Computed values

α-quartz SiO2 [P3221], C on O's site next to C on Si's site, charge +1, spin 1/2, about C1 symmetry, nucleus: O with 2 Si at 1.60 to 1.62 Å, 2.79 Å from the atom with the most spin
functional: HSE06
¹⁷O isotropic hyperfine coupling constant: -3.08 MHz
anisotropic ¹⁷O hyperfine coupling constant b (A∥ = a + 2b): -2.67 MHz
electric quadrupole interaction constant eQV_zz/h of O-17: -4.91 MHz
EFG asymmetry parameter η: 0.36
Voronoi atomic spin population ρ: 0.014 electrons
PAW-sphere p spin population of the atom: 0.011 electrons

InGaZnO4 [P2/m], Mg on Zn's site next to Zn on Ga's site, Ga and Zn ordered in rows, charge 0, spin 1/2, about C1 symmetry, nucleus: O with 3 Zn at 1.98 to 1.99 Å and 1 Ga at 2.00 Å, 2.63 Å from the atom with the most spin
functional: r2SCAN on HSE06 geometries
remark: in a test radical the isotropic part was over 25% off the all-electron value
¹⁷O isotropic hyperfine coupling constant: -10.0 MHz
anisotropic ¹⁷O hyperfine coupling constant b (A∥ = a + 2b): -14.8 MHz

monoclinic hafnium oxide [#14], C at an interstitial site (C_i), charge -1, spin 1/2, about C1 symmetry, nucleus: O with 3 Hf at 2.03 to 2.15 Å, 2.65 Å from the atom with the most spin
functional: PBEsol on HSE06 geometries
remark: this charge is never the stable one
¹⁷O isotropic hyperfine coupling constant: -11.4 MHz
anisotropic ¹⁷O hyperfine coupling constant b (A∥ = a + 2b): -6.19 MHz
electric quadrupole interaction constant eQV_zz/h of O-17: 0.76 MHz
Voronoi atomic spin population ρ: 0.041 electrons

rutile titanium dioxide, H–H defect pair (H_i–H_i), charge 0, spin 1, about C1 symmetry, nucleus: O with 3 Ti at 1.87 to 2.03 Å, 5.85 Å from the atom with the most spin
functional: DD-PBE0 on HSE06 geometries
¹⁷O isotropic hyperfine coupling constant: 2.67 MHz
anisotropic ¹⁷O hyperfine coupling constant b (A∥ = a + 2b): -1.27 MHz
Voronoi atomic spin population ρ: 0.013 electrons

α-alumina [#167], Mg–H defect pair (Mg_Al–H_i), charge +2, spin 1, about C1 symmetry, nucleus: O with 3 Al at 1.90 to 1.99 Å, with the most spin
functional: PBEsol on HSE06 geometries
¹⁷O isotropic hyperfine coupling constant: -14.1 MHz
anisotropic ¹⁷O hyperfine coupling constant b (A∥ = a + 2b): -43.3 MHz
electric quadrupole interaction constant eQV_zz/h of O-17: -7.82 MHz
Voronoi atomic spin population ρ: 0.605 electrons

bixbyite In2O3 [Ia-3], Ge on In's site next to N on O's site, charge +1, spin 1/2, on the In site with 6 O at a mean 2.18 Å, about C1 symmetry, nucleus: O with 1 Ge at 1.98 Å and 3 In at 2.26 to 2.29 Å, 2.64 Å from the atom with the most spin
functional: PBEsol on HSE06 geometries
remark: this charge is never the stable one
¹⁷O isotropic hyperfine coupling constant: -13.0 MHz
anisotropic ¹⁷O hyperfine coupling constant b (A∥ = a + 2b): -14.4 MHz
electric quadrupole interaction constant eQV_zz/h of O-17: 3.35 MHz
Voronoi atomic spin population ρ: 0.087 electrons

monoclinic zirconia [#14], O vacancy (V_O), charge -1, spin 1/2, on the O site with 4 Zr at a mean 2.21 Å, about C1 symmetry, nucleus: O with 3 Zr at 2.05 to 2.14 Å, 5.2 Å from the atom with the most spin
functional: r2SCAN on HSE06 geometries
remark: in a test radical the isotropic part was over 25% off the all-electron value
¹⁷O isotropic hyperfine coupling constant: -6.42 MHz
anisotropic ¹⁷O hyperfine coupling constant b (A∥ = a + 2b): -0.62 MHz

quartz-type germanium dioxide, O vacancy (V_O), charge +1, spin 1/2, about C1 symmetry, nucleus: O with 2 Ge at 1.74 to 1.75 Å, 3.33 Å from the atom with the most spin
functional: r2SCAN on HSE06 geometries
remark: this charge is never the stable one; in a test radical the isotropic part was over 25% off the all-electron value
¹⁷O isotropic hyperfine coupling constant: -8.29 MHz
anisotropic ¹⁷O hyperfine coupling constant b (A∥ = a + 2b): -0.96 MHz

zinc oxide, substitutional Cu impurity at the Zn site (Cu_Zn), charge 0, spin 1/2, about Cs symmetry, nucleus: O with 3 Zn at 1.96 to 1.97 Å and 1 Cu at 2.01 Å, 2.01 Å from the atom with the most spin
functional: DD-PBE0 on HSE06 geometries
remark: its structure isn't quite that of the measured centre
¹⁷O isotropic hyperfine coupling constant: -4.18 MHz
anisotropic ¹⁷O hyperfine coupling constant b (A∥ = a + 2b): -4.38 MHz
electric quadrupole interaction constant eQV_zz/h of O-17: 0.64 MHz
Voronoi atomic spin population ρ: 0.021 electrons

cubic yttrium oxide [#206], O vacancy (V_O), charge +1, spin 1/2, about C1 symmetry, nucleus: O with 4 Y at 2.24 to 2.34 Å, 2.31 Å from the atom with the most spin
functional: DD-PBE0 on HSE06 geometries
¹⁷O isotropic hyperfine coupling constant: -7.54 MHz
anisotropic ¹⁷O hyperfine coupling constant b (A∥ = a + 2b): -1.85 MHz
electric quadrupole interaction constant eQV_zz/h of O-17: -0.98 MHz
Voronoi atomic spin population ρ: 0.032 electrons

rutile tin dioxide, substitutional Fe impurity at the Sn site (Fe_Sn), charge +1, spin 3/2, about D2h symmetry, nucleus: O with 1 Fe at 1.90 Å and 2 Sn at 2.12 to 2.15 Å, 1.9 Å from the atom with the most spin, mean of 4 alike
functional: r2SCAN on HSE06 geometries
remark: the ground state is unsure; in a test radical the isotropic part was over 25% off the all-electron value
¹⁷O isotropic hyperfine coupling constant: -5.61 MHz
anisotropic ¹⁷O hyperfine coupling constant b (A∥ = a + 2b): 4.96 MHz

ordered Hf0.5Zr0.5O2 [#7], F–H defect pair (F_O–H_i), polar orthorhombic phase, Hf and Zr in alternate (001) planes, charge -1, spin 1/2, on the O site with 1 Hf and 2 Zr at a mean 2.11 Å, about C1 symmetry, nucleus: O with 2 Zr at 2.06 to 2.17 Å and 1 Hf at 2.11 Å, 3.71 Å from the atom with the most spin
functional: HSE06
remark: this charge is never the stable one
¹⁷O isotropic hyperfine coupling constant: -2.98 MHz
anisotropic ¹⁷O hyperfine coupling constant b (A∥ = a + 2b): -3.16 MHz
electric quadrupole interaction constant eQV_zz/h of O-17: 1.57 MHz
EFG asymmetry parameter η: 0.85
Voronoi atomic spin population ρ: 0.039 electrons
PAW-sphere p spin population of the atom: 0.011 electrons

monoclinic gallium oxide, substitutional Co impurity at the Ga site (Co_Ga), charge -1, spin 3/2, on the Ga site with 6 O at a mean 2.00 Å, about Cs symmetry, nucleus: O with 3 Ga at 1.84 to 2.03 Å and 1 Co at 2.09 Å, 2.09 Å from the atom with the most spin, mean of 3 alike
functional: DD-PBE0 on HSE06 geometries
¹⁷O isotropic hyperfine coupling constant: -11.8 MHz
anisotropic ¹⁷O hyperfine coupling constant b (A∥ = a + 2b): -2.43 MHz
Voronoi atomic spin population ρ: 0.033 electrons